Computed values

HSE06 run on hexagonal Ba3Sr3Sb2N2 [P6_3/mmc, No. 194], substitutional carbon impurity at the antimony site, site 2a at 0 0 0 finished: (+1/0) thermodynamic transition level above the valence band edge = 0.52 eV, (+1/0) thermodynamic transition level below the conduction band edge = 0.83 eV, (0/-1) thermodynamic transition level above the valence band edge = 0.85 eV, (0/-1) thermodynamic transition level below the conduction band edge = 0.50 eV
HSE06 run on diamond-cubic Ge [Fd-3m], interstitial F next to interstitial F finished: (0/-2) thermodynamic transition level above the valence band edge = 0.68 eV, (0/-2) thermodynamic transition level below the conduction band edge = 0.07 eV
r²SCAN+rVV10 with HSE06 band edges run on CdZn2Te3 [Cc], Li on Zn's site, site 4a at 0.0 0.25 0.5 finished: (0/-1) thermodynamic transition level above the valence band edge = 0.06 eV, (0/-1) thermodynamic transition level below the conduction band edge = 1.96 eV
HSE06 run on m-ZrO2, pair made of a substitutional carbon impurity at the oxygen site and a substitutional carbon impurity at the oxygen site (remark: a level of C_O–C_O may be missing) finished: (+4/+2) thermodynamic transition level above the valence band edge = 2.38 eV, (+4/+2) thermodynamic transition level below the conduction band edge = 2.83 eV, (+2/+1) thermodynamic transition level above the valence band edge = 3.53 eV, (+2/+1) thermodynamic transition level below the conduction band edge = 1.68 eV, (+1/0) thermodynamic transition level above the valence band edge = 3.58 eV, (+1/0) thermodynamic transition level below the conduction band edge = 1.63 eV
r²SCAN with HSE06 band edges run on orthorhombic ZnSn2O5 [Cmcm, No. 63], zinc vacancy (remark: further charges may be stable) finished: (+2/0) thermodynamic transition level above the valence band edge = 0.33 eV, (+2/0) thermodynamic transition level below the conduction band edge = 2.41 eV, (-1/-2) thermodynamic transition level above the valence band edge = 1.75 eV, (-1/-2) thermodynamic transition level below the conduction band edge = 0.99 eV
HSE06 run on Sb2S3 [C2/m], F on S's site, site 4i at 0.43 0 0.15 (remark: further charges may be stable) finished: (+1/-1) thermodynamic transition level above the valence band edge = 1.42 eV, (+1/-1) thermodynamic transition level below the conduction band edge = 0.35 eV
r²SCAN with HSE06 band edges run on monoclinic CuCdGaS3 [Cm, No. 8], hydrogen at an interstitial site finished: (+1/-1) thermodynamic transition level above the valence band edge = 1.05 eV, (+1/-1) thermodynamic transition level below the conduction band edge = 0.36 eV
r²SCAN with HSE06 band edges run on tetragonal BaMo4O8(PO4)2 [I-42m, No. 121], oxygen vacancy, site 8i at 0.13 0.13 0.59 finished: (+2/+1) thermodynamic transition level above the valence band edge = 0.34 eV, (+2/+1) thermodynamic transition level below the conduction band edge = 2.87 eV, (+1/0) thermodynamic transition level above the valence band edge = 1.18 eV, (+1/0) thermodynamic transition level below the conduction band edge = 2.04 eV, (0/-1) thermodynamic transition level above the valence band edge = 2.82 eV, (0/-1) thermodynamic transition level below the conduction band edge = 0.39 eV